We ran PBE0-D3(BJ)//ωB97X-D3(BJ) on the gas-phase EI fragmentation pathway CdBr2 + e⁻ → CdBr + Br⁺ + 2e⁻ (remark: not checked against measurements) and found that its thermochemical threshold energy at 0 K is 15.14 eV.

When the gas-phase EI fragmentation pathway SiF3I + e⁻ → SiF2I + F⁺ + 2e⁻ is calculated with r²SCAN-D4//ωB97X-D3(BJ) (remark: not checked against measurements), the thermochemical threshold energy at 0 K is 24.08 eV.

When the Br⁻ + MoBr2⁺ ion-pair channel of gas-phase MoBr3 under electron impact is calculated with CCSD(T)//ωB97X-D3(BJ) (remark: not checked against measurements), the thermochemical threshold energy at 0 K is 8.44 eV.

When the gas-phase dissociative ionization e⁻ + AsH2Me → AsH2 + CH3⁺ + 2 e⁻ is calculated with PBE0-D3(BJ)//ωB97X-D3(BJ) (remark: not checked against measurements), the thermochemical threshold energy at 0 K is 12.61 eV.

We ran B2GP-PLYP-D3(BJ)//ωB97X-D3(BJ) on the gas-phase dissociative electron attachment e⁻ + VO(NH2)3 → VO(NH2)2⁻ + NH2 (remark: not checked against measurements) and found that its thermochemical threshold energy at 0 K is 2.91 eV.

When the gas-phase dissociative electron attachment e⁻ + Me-amd → CH3NC(CH3)NCH2 + H⁻ (parent molecule: the neutral radical of the N,N'-dimethylacetamidinato ligand) is calculated with CCSD(T)//ωB97X-D3(BJ) (remark: not checked against measurements), the thermochemical threshold energy at 0 K is 0.95 eV.

We ran CCSD(T)//ωB97X-D3(BJ) on the gas-phase ion-pair process e⁻ + SiCl2(NH2) → SiCl2⁺ + NH2⁻ + e⁻ (remark: not checked against measurements) and found that its thermochemical threshold energy at 0 K is 11.62 eV.

When the O⁻ + AsO(OH)⁺ ion-pair channel of gas-phase AsO2(OH) under electron impact is calculated with r²SCAN-D4//ωB97X-D3(BJ) (remark: not checked against measurements), the thermochemical threshold energy at 0 K is 11.94 eV.

We ran ωB97M-V//ωB97X-D3(BJ) on the gas-phase dissociative ionization e⁻ + Ru(PhEt)(dmbd) → Ru(PhEt) + dmbd⁺ + 2 e⁻ (PhEt: ethylbenzene, dmbd: 2,3-dimethylbutadiene) (remark: not checked against measurements; the double hybrid and the other functionals disagree) and found that its thermochemical threshold energy at 0 K is 11.92 eV.

We ran PBE0-D3(BJ)//ωB97X-D3(BJ) on the gas-phase dissociative electron attachment e⁻ + SiH2(NHMe2) → SiH(NHMe2)⁻ (as loosely held pieces) + H (remark: not checked against measurements) and found that its thermochemical threshold energy at 0 K is 2.93 eV.

When the gas-phase dissociative electron attachment e⁻ + SnCpMe3 → SnMe3⁻ + Cp is calculated with r²SCAN-D4//ωB97X-D3(BJ) (remark: not checked against measurements), the thermochemical threshold energy at 0 K is 0.74 eV.

When the gas-phase dissociative electron attachment e⁻ + GeH3(SMe) → GeH3 + SMe⁻ is calculated with ωB97M-V//ωB97X-D3(BJ) (remark: not checked against measurements), the thermochemical threshold energy at 0 K is 1.32 eV.

When the gas-phase dissociative ionization e⁻ + TaF5(PMe3) → TaF4(PMe3)⁺ + F + 2 e⁻ is calculated with ωB97M-V//ωB97X-D3(BJ) (remark: not checked against measurements), the thermochemical threshold energy at 0 K is 12.29 eV.

When the gas-phase EI fragmentation AuF2 + e⁻ → [AuF]⁺ + F + 2e⁻ is calculated with ωB97M-V//ωB97X-D3(BJ) (remark: not checked against measurements), the thermochemical threshold energy at 0 K is 13.75 eV.

When the gas-phase dissociative ionization e⁻ + HfH(NMe2)2 → Hf(NMe2)2⁺ + H + 2 e⁻ is calculated with B2GP-PLYP-D3(BJ)//ωB97X-D3(BJ) (remark: not checked against measurements), the thermochemical threshold energy at 0 K is 8.62 eV.

We ran B2GP-PLYP-D3(BJ)//ωB97X-D3(BJ) on the gas-phase dissociative ionization e⁻ + PH(NMe2) → P(NMe2) + H⁺ + 2 e⁻ (remark: not checked against measurements) and found that its thermochemical threshold energy at 0 K is 16.69 eV.

When the V⁺ + SH⁻ ion-pair channel in electron collisions with gas-phase V(SH) is calculated with ωB97M-V//ωB97X-D3(BJ) (remark: not checked against measurements), the thermochemical threshold energy at 0 K is 7.49 eV.

We ran r²SCAN-D4//ωB97X-D3(BJ) on the gas-phase dissociative electron attachment e⁻ + SiMe(NMe2)3 → SiMe(NMe2)2⁻ + NMe2 (remark: not checked against measurements) and found that its thermochemical threshold energy at 0 K is 3.01 eV.

When the gas-phase EI fragmentation TaF2 + e⁻ → [TaF]⁺ + F + 2e⁻ is calculated with B2GP-PLYP-D3(BJ)//ωB97X-D3(BJ) (remark: not checked against measurements; a ground state's spin is unsure), the thermochemical threshold energy at 0 K is 14.18 eV.

We ran PBE0-D3(BJ)//ωB97X-D3(BJ) on the gas-phase dissociative ionization e⁻ + Ga(acac) → Ga + acac⁺ (rearranged) + 2 e⁻ (acac: acetylacetonato) (remark: not checked against measurements) and found that its thermochemical threshold energy at 0 K is 12.62 eV.

When the EI fragmentation Sn(SiH3)4 + e⁻ → [SiH3]⁺ + Sn(SiH3)3 + 2e⁻ (gas phase) is calculated with PBE0-D3(BJ)//ωB97X-D3(BJ) (remark: not checked against measurements), the thermochemical threshold energy at 0 K is 10.91 eV.

When the gas-phase dissociative ionization e⁻ + SiEt(OMe) → SiEt⁺ + OCH3 + 2 e⁻ is calculated with CCSD(T)//ωB97X-D3(BJ) (remark: not checked against measurements), the thermochemical threshold energy at 0 K is 11.56 eV.

We ran r²SCAN-D4//ωB97X-D3(BJ) on the reaction C2HF5(g) + e⁻ → CF3⁺(g) + CHF2(g) + 2e⁻ (parent molecule: pentafluoroethane) and found that its thermochemical threshold energy at 0 K is 12.84 eV.

When the gas-phase dissociative ionization e⁻ + Ru(allyl)(CO)3 → Ru(allyl)(CO)2 + CO⁺ + 2 e⁻ is calculated with PBE0-D3(BJ)//ωB97X-D3(BJ) (remark: not checked against measurements), the thermochemical threshold energy at 0 K is 15.20 eV.